Calculated properties

We ran phonons alone in r²SCAN, at 300 K on WRh3 (P63/mmc, No. 194) and found that its r2SCAN electron mean free path at room temperature is 6.6 nm.